ScPd2ZnAl2 (P-3m1) | r2SCAN | R at λ = 450 nm: 44 % | R at λ = 550 nm: 52 % | R at λ = 633 nm: 63 % | R at λ = 650 nm: 64 %
orthorhombic Pd2ScSn2 (Pmmn) | r2SCAN | R at λ = 450 nm: 50 % | R at λ = 550 nm: 51 % | R at λ = 633 nm: 53 % | R at λ = 650 nm: 54 %
YMgAg6 (C2/m) | r2SCAN | R at λ = 450 nm: 62 % | R at λ = 550 nm: 63 % | R at λ = 633 nm: 65 % | R at λ = 650 nm: 66 %
Sr2LaGa4 (Immm) | r2SCAN | R at λ = 450 nm: 45 % | R at λ = 550 nm: 49 % | R at λ = 633 nm: 46 % | R at λ = 650 nm: 46 %
monoclinic Al2Pd8Ti (C2/m) | r2SCAN | R at λ = 450 nm: 63 % | R at λ = 550 nm: 66 % | R at λ = 633 nm: 65 % | R at λ = 650 nm: 64 %
tetragonal FeNi4 (I4/m) | r2SCAN | R at λ = 450 nm: 67 % | R at λ = 550 nm: 65 % | R at λ = 633 nm: 65 % | R at λ = 650 nm: 66 %
Sr2Cu6GaAl (R-3m) | r2SCAN | R at λ = 450 nm: 53 % | R at λ = 550 nm: 69 % | R at λ = 633 nm: 72 % | R at λ = 650 nm: 72 %
Sr3Pd4Bi4 (Immm) | r2SCAN+rVV10 | R at λ = 450 nm: 35 % | R at λ = 550 nm: 42 % | R at λ = 633 nm: 49 % | R at λ = 650 nm: 50 %
cubic InPdZnZr (F-43m) | r2SCAN | R at λ = 450 nm: 43 % | R at λ = 550 nm: 44 % | R at λ = 633 nm: 48 % | R at λ = 650 nm: 49 %
LaAuIn2 (Cmcm) | r2SCAN | R at λ = 450 nm: 57 % | R at λ = 550 nm: 59 % | R at λ = 633 nm: 59 % | R at λ = 650 nm: 59 %
hcp Li (P63/mmc) | r2SCAN | R at λ = 450 nm: 93 % | R at λ = 550 nm: 93 % | R at λ = 633 nm: 92 % | R at λ = 650 nm: 92 %
orthorhombic B4OsY (Pbam) | r2SCAN | R at λ = 450 nm: 42 % | R at λ = 550 nm: 39 % | R at λ = 633 nm: 38 % | R at λ = 650 nm: 38 %